Simulation summary

According to DFT (r2SCAN), Ti2SnGeO8 [Cmmm] has a hole mass (harmonic mean over directions) of 1.665 m_e, a shear modulus (Hill average) of 119.8 GPa, a Young's modulus (Hill average) of 306.0 GPa, a Poisson's ratio (Hill average) of 0.277 and a longitudinal speed of sound in a polycrystal of 8.463 km/s.
According to DFT (r2SCAN), SrCu2GeS2Se2 [C2] (remark: doubtful) has a hole mass (harmonic mean over directions) of 1.193 m_e.
At the r²SCAN+SOC level, CsTlSiCl₅Br [No. 44] (remark: doubtful) shows a hole mass (harmonic mean over directions) of 1.539 m_e.
At the LMBJ level, NaAgIn₂Se₃Te [No. 1] shows a hole mass (harmonic mean over directions) of 0.685 m_e.
At the r²SCAN+D3(BJ)-ATM level, Ga₆Si₅ [No. 167] shows a hole mass (harmonic mean over directions) of 0.201 m_e.
According to optB88-vdW, K2LiAs [R3m] (remark: doubtful: it relaxed to a cell whose proportions differ from the given one's by over 8%) has a hole mass (harmonic mean over directions) of 0.360 m_e, a shear modulus (Hill average) of 10.77 GPa, a Young's modulus (Hill average) of 26.09 GPa, an elastic constant C11 of 44.20 GPa and an elastic constant C12 of 12.46 GPa.
According to DFT (r2SCAN), ZnGa₂HfN₄ [No. 121] (remark: doubtful: two programs disagree under PBEsol) has a hole mass (harmonic mean over directions) of 1.276 m_e.
According to r²SCAN+D3(BJ), Ba₂Sc₂Ag₂S₄TeSe [No. 38] (remark: doubtful) has a hole mass (harmonic mean over directions) of 0.612 m_e.
At the DFT (PBEsol) level, Cs₂NaTaSe₄ [No. 121] shows a hole mass (harmonic mean over directions) of 1.154 m_e, a shear modulus (Hill average) of 5.02 GPa, a Young's modulus (Hill average) of 13.64 GPa, an elastic constant C11 of 38.75 GPa and an elastic constant C12 of 5.90 GPa.
According to PBEsol+U, NaSbTi₂O₆ [No. 12] has a hole mass (harmonic mean over directions) of 1.058 m_e.
At the MS-PBEl level, Pb₃Zn₂S₅ [No. 160] shows a hole mass (harmonic mean over directions) of 0.696 m_e.
At the r²SCAN+D4 level, Li₂RbPSe₃S [No. 8] shows a hole mass (harmonic mean over directions) of 1.172 m_e, a highest zone-centre vibration of the computed cell of 522.9 cm⁻¹ and an energy of mixing from Li2RbPS4 and Li2RbPSe4 in the I-42m structure of 2.430 meV/atom.